Computed values

According to LDA, CrNb2CN2(010) in Imm2, #44 (film 8.6 angstroms in thickness) (remark: doubtful: it includes the strain energy of another functional's geometry) has a surface energy of 1.94 J/m^2.

According to SevenNet-l3i5 (machine-learned potential), SnHfSi2O8 in P-1 has a volume per atom of 10.2 A^3/atom.

According to r2SCAN, BaCaTi2O6 in P4/mmm has a volume per atom of 12.1 A^3/atom.

At the PET-OMat-S (machine-learned potential) level, a neutral sulfur-on-indium antisite defect (S_{In}) in shandite Co3InSnS2 (28-atom supercell, referenced to the pure elements) shows an E_f of 1.18 eV.

According to r2SCAN, the (110) surface of PdAu in P4/nmm (8.1 Å film) (remark: doubtful: it includes the strain energy of another functional's geometry) has a surface energy of 1.44 J/m^2.

At the SevenNet-0+D3(BJ) (machine-learned potential) level, ordered Sb2Se2.5S0.5 in Pmn2_1, #31 shows a ΔE_f of -0.31 eV atom⁻¹.

According to PBE, neutral interstitial fluorine (F_{i}) in ordered SnGe0.5Si1.5N4 in Imm2, #44 (28-atom supercell, referenced to the pure elements) has an E_f of 0.14 eV.

At the LDA level, ordered TiSe0.5STe0.5 in P3m1, #156 shows a calculated energy gap of 0.00 eV.

According to MACE-MPA-0 (machine-learned potential), CoMg2Zn2O5 in Imm2 has a volume per atom of 10.0 A^3/atom.

According to vdW-DF2, a sheet of W2MoS3Se3 in Cm (1 layer) (remark: doubtful) has an ionization potential (IP) of 5.78 eV.

According to rev-vdW-DF2, HfNbCN in R3m, #160 has an average DOS within approximately ±0.2 eV of the Fermi level of 0.320 states/eV per atom and a ⟨v_F⟩ of 6.945 10⁵ m/s.

At the LDA level, rocksalt germanium monotelluride(100) in Fm-3m, #225 (film 12.0 angstroms in thickness) shows an average nearest-neighbor distance of 2.735 Å, a distance between the top and bottom atomic planes of the slab of 8.879 Å and a shortest interatomic distance d_min of 2.719 Å.